Crystal	System	Method	Remark	Ga 1s binding energy shift in the initial-state approximation, relative to the Ga mean in the pristine film [eV]	Ga 1s BE shift (initial state only, same atom, defective minus pristine) [eV]
Ga2O3 with an amorphous structure	Ga atom (neighbours O at 1.85, 1.86, 1.89 and 1.92 Å; nearest metal Ga at 2.80 Å; 3.62 Å from the defect) at interstitial H (charge +1; as a hydroxyl; nearest metals Ga at 2.3 Å, Ga at 2.3 Å, Ga at 2.5 Å, Ga at 2.5 Å and Ga at 3.1 Å)	DFT-r2SCAN	not checked against measurements; a learned potential made the glass; without the cell's charged background, about 0.2 eV higher per unit of positive charge; with the core hole its sign may differ	0.19	0.30
InGaZnO4 with an amorphous structure	Ga atom (bonded to 4 O; 3.35 Å from the defect) at interstitial H (charge +1; as a hydroxyl; nearest metals Ga at 2.5 Å, Ga at 2.5 Å, In at 2.8 Å, In at 2.8 Å and Ga at 3.2 Å)	DFT-r2SCAN	not checked against measurements; a learned potential made the glass; includes a lasting rearrangement of the glass; without the cell's charged background, about 0.2 eV higher per unit of positive charge; with the core hole its sign may differ	0.29	-0.18
amorphous Ga-Zn oxide (Ga:Zn = 5:1)	Ga atom (bonded to 4 O; 3.29 Å from the defect) at interstitial H (charge -1; as a hydroxyl; nearest metals Ga at 2.4 Å, Ga at 2.5 Å, Ga at 2.8 Å, Ga at 3.0 Å and Ga at 3.2 Å)	DFT-r2SCAN	not checked against measurements; a learned potential made the glass; metals trap two of the electrons; includes a lasting rearrangement of the glass; without the cell's charged background, about 0.2 eV higher per unit of positive charge; with the core hole its sign may differ	-0.15	0.00
amorphous Ga-Zn mixed oxide with a molar Ga-to-Zn ratio of 1:2	Ga atom (bonded to 5 O; to 6 O without the defect; 2.59 Å from the defect) at interstitial H (charge -1; as a hydroxyl; nearest metals Ga at 2.4 Å, Ga at 2.6 Å, Zn at 2.6 Å, Zn at 2.8 Å and Zn at 3.0 Å)	DFT-r2SCAN	not checked against measurements; a learned potential made the glass; metals trap two of the electrons, and in HSE06 such forms are almost never as stable as charge +1; without the cell's charged background, about 0.2 eV higher per unit of positive charge; with the core hole its sign may differ	0.19	0.24
In-Ga-Zn oxide (amorphous, 2:3:1 metal atomic ratio)	Ga atom (bonded to 4 O; 3.83 Å from the defect) at an O vacancy holding two H (charge +2; as one H on metal and a hydroxyl; the missing O was bonded to 2 In and 2 Ga; nearest metals Ga at 1.9 Å, Ga at 2.4 Å, In at 2.5 Å, In at 3.0 Å and In at 3.4 Å)	DFT-r2SCAN	not checked against measurements; a learned potential made the glass; without the cell's charged background, about 0.2 eV higher per unit of positive charge; with the core hole its sign may differ	0.45	0.14
amorphous Ga-Zn oxide (Ga:Zn = 2:1)	Ga atom (bonded to 4 O; 3.63 Å from the defect) at an O vacancy (charge 0; the missing O was bonded to 2 Ga and 1 Zn; nearest metals Ga at 1.4 Å, Ga at 1.7 Å, Zn at 2.3 Å, Ga at 3.1 Å and Ga at 3.1 Å)	DFT-r2SCAN	not checked against measurements; a learned potential made the glass; with the core hole its sign may differ	-0.32	0.19
amorphous In-Ga mixed oxide with a molar In-to-Ga ratio of 1:2	Ga atom (bonded to 4 O; to 5 O without the defect; 2.47 Å from the defect) at an O vacancy holding one H (charge -1; as H on metal; the missing O was bonded to 3 Ga; nearest metals Ga at 1.9 Å, Ga at 2.2 Å, Ga at 2.5 Å, Ga at 2.5 Å and Ga at 2.9 Å)	DFT-r2SCAN	not checked against measurements; a learned potential made the glass; metals trap two of the electrons, and in HSE06 such forms are almost never as stable as charge +1; includes a lasting rearrangement of the glass; without the cell's charged background, about 0.2 eV higher per unit of positive charge; with the core hole its sign may differ	0.03	0.37
amorphous Ga-Zn mixed oxide with a molar Ga-to-Zn ratio of 1:1	Ga atom (bonded to 4 O; 3.81 Å from the defect) at an O vacancy holding one H (charge -1; as H on metal; the missing O was bonded to 2 Ga and 1 Zn; nearest metals Ga at 1.2 Å, Ga at 1.8 Å, Zn at 2.1 Å, Ga at 3.4 Å and Ga at 3.7 Å)	DFT-r2SCAN	not checked against measurements; a learned potential made the glass; metals trap two of the electrons; without the cell's charged background, about 0.2 eV higher per unit of positive charge; with the core hole its sign may differ	0.05	0.00
amorphous In-Ga mixed oxide with a molar In-to-Ga ratio of 1:5	Ga atom (with a share of the trapped electrons; neighbours O at 1.89, 1.91 and 1.94 Å; nearest metal Ga at 2.41 Å; 4.45 Å from the defect) at interstitial H (charge -1; as a hydroxyl; nearest metals Ga at 2.3 Å, Ga at 2.5 Å, Ga at 2.6 Å, Ga at 2.7 Å and Ga at 2.7 Å)	DFT-r2SCAN	not checked against measurements; a learned potential made the glass; metals trap two of the electrons, and in HSE06 such forms are almost never as stable as charge +1; includes a lasting rearrangement of the glass; without the cell's charged background, about 0.2 eV higher per unit of positive charge; with the core hole its sign may differ	-0.28	-0.44
amorphous In-Ga-Zn oxide (In:Ga:Zn = 1:3:6)	Ga atom (bonded to 4 O; 3.30 Å from the defect) at interstitial H (charge -1; as a hydroxyl; nearest metals Ga at 2.5 Å, Zn at 2.7 Å, Ga at 2.8 Å, Zn at 2.9 Å and In at 2.9 Å)	DFT-r2SCAN	not checked against measurements; a learned potential made the glass; metals trap two of the electrons, and in HSE06 such forms are almost never as stable as charge +1; includes a lasting rearrangement of the glass; without the cell's charged background, about 0.2 eV higher per unit of positive charge; with the core hole its sign may differ	0.01	0.23
amorphous In-Ga-Zn oxide (In:Ga:Zn = 2:1:3)	Ga atom (bonded to 4 O; 3.21 Å from the defect) at an O vacancy holding one H (charge +1; as H on metal; the missing O was bonded to 2 In, 1 Ga and 1 Zn; nearest metals Ga at 1.7 Å, In at 2.2 Å, In at 2.5 Å, Zn at 2.5 Å and Ga at 3.2 Å)	DFT-r2SCAN	not checked against measurements; a learned potential made the glass; without the cell's charged background, about 0.2 eV higher per unit of positive charge; with the core hole its sign may differ	0.34	0.15
amorphous In-Ga-Zn oxide (In:Ga:Zn = 1:4:1)	Ga atom (bonded to 4 O; 2.66 Å from the defect) at an O vacancy holding two H (charge +2; as one H on metal and a hydroxyl; the missing O was bonded to 1 In, 1 Ga and 1 Zn; nearest metals Ga at 2.1 Å, Zn at 2.2 Å, In at 2.7 Å, Ga at 2.8 Å and Zn at 3.1 Å)	DFT-r2SCAN	not checked against measurements; a learned potential made the glass; without the cell's charged background, about 0.2 eV higher per unit of positive charge; with the core hole its sign may differ	0.12	0.27
amorphous In-Ga-Zn oxide (In:Ga:Zn = 1:1:4)	Ga atom (bonded to 5 O; 2.39 Å from the defect) at interstitial H (charge +1; as a hydroxyl; nearest metals Zn at 2.4 Å, Ga at 2.4 Å, Zn at 2.6 Å, In at 2.7 Å and Ga at 2.8 Å)	DFT-r2SCAN	not checked against measurements; a learned potential made the glass; includes a lasting rearrangement of the glass; without the cell's charged background, about 0.2 eV higher per unit of positive charge; with the core hole its sign may differ	0.54	0.37
amorphous In-Ga mixed oxide with a molar In-to-Ga ratio of 1:1	Ga atom (bonded to 5 O; 3.98 Å from the defect) at an O vacancy (charge +2; the missing O was bonded to 3 In; nearest metals In at 2.7 Å, In at 2.7 Å, Ga at 2.8 Å, In at 2.9 Å and In at 3.2 Å)	DFT-r2SCAN	not checked against measurements; a learned potential made the glass; without the cell's charged background, about 0.2 eV higher per unit of positive charge; with the core hole its sign may differ	0.25	0.11
In-Ga-Zn oxide (amorphous, 2:1:1 metal atomic ratio)	Ga atom (with a share of the trapped electrons; neighbours O at 1.84, 1.87 and 1.88 Å; nearest metal In at 2.64 Å; 1.71 Å from the defect) at an O vacancy with one H 2.3 Å away (charge -1; as H on metal; the missing O was bonded to 1 In and 2 Ga; the metals nearest to the vacant site are Ga at 1.7 Å, In at 1.7 Å, Ga at 2.2 Å, Zn at 3.2 Å and In at 3.2 Å)	DFT-r2SCAN	not checked against measurements; a learned potential made the glass; it may ionize in a larger cell; metals trap two of the electrons, and in HSE06 such forms are almost never as stable as charge +1; without the cell's charged background, about 0.2 eV higher per unit of positive charge; with the core hole its sign may differ	0.20	0.13
In-Ga-Zn oxide (amorphous, 1:1:2 metal atomic ratio)	Ga atom (bonded to 4 O; 2.61 Å from the defect) at interstitial H (charge +1; as a hydroxyl; nearest metals Zn at 2.4 Å, Zn at 2.6 Å, Ga at 2.6 Å, In at 2.8 Å and Ga at 2.8 Å)	DFT-r2SCAN	not checked against measurements; a learned potential made the glass; without the cell's charged background, about 0.2 eV higher per unit of positive charge; with the core hole its sign may differ	-0.03	0.24
In-Ga-Zn oxide (amorphous, 1:3:2 metal atomic ratio)	Ga atom (bonded to 5 O; 2.68 Å from the defect) at interstitial H (charge -1; as a hydroxyl; nearest metals Ga at 2.5 Å, Zn at 2.5 Å, Zn at 2.6 Å, Ga at 2.7 Å and In at 2.9 Å)	DFT-r2SCAN	not checked against measurements; a learned potential made the glass; metals trap two of the electrons, and in HSE06 such forms are almost never as stable as charge +1; includes a lasting rearrangement of the glass; without the cell's charged background, about 0.2 eV higher per unit of positive charge; with the core hole its sign may differ	-0.16	0.14
In-Ga-Zn oxide (amorphous, 3:2:1 metal atomic ratio)	Ga atom (bonded to 5 O; 2.69 Å from the defect) at interstitial H (charge +1; as a hydroxyl; nearest metals Ga at 2.4 Å, In at 2.6 Å, Ga at 2.7 Å, Ga at 2.7 Å and In at 3.2 Å)	DFT-r2SCAN	not checked against measurements; a learned potential made the glass; without the cell's charged background, about 0.2 eV higher per unit of positive charge; with the core hole its sign may differ	-0.07	0.17
In-Ga-Zn oxide (amorphous, 4:2:3 metal atomic ratio)	Ga atom (bonded to 4 O; 3.05 Å from the defect) at interstitial H (charge +1; as a hydroxyl; nearest metals In at 2.6 Å, In at 2.7 Å, In at 2.8 Å, In at 2.9 Å and Ga at 3.1 Å)	DFT-r2SCAN	not checked against measurements; a learned potential made the glass; without the cell's charged background, about 0.2 eV higher per unit of positive charge; with the core hole its sign may differ	0.09	0.13